Sc4Zn (C2/m), (40-1) surface by DFT (PBEsol) → workfunction 3.71 eV
Ba1 Ga1 Ge1 (10-13) surface (P63/mmc) by r2SCAN meta-GGA → workfunction 3.05 eV
C1 Hf6 N2 (2-1-12) surface (P-31m) by r2SCAN meta-GGA → workfunction 3.18 eV
Hf3 N1 Zn1 (130) surface (Cmcm) by r2SCAN+rVV10 → workfunction 3.99 eV
MnP-type WP (210) surface by DFT (PBEsol) → workfunction 4.59 eV
Fe3 Rh1 (221) surface (P4/mmm) by r2SCAN meta-GGA → workfunction 4.21 eV
low-temperature Ni3Sn2 (201) surface, no spin by r2SCAN meta-GGA → workfunction 4.67 eV
Ag3 Ca1 Ga2 (041) surface (Cmmm) by r2SCAN meta-GGA → workfunction 3.85 eV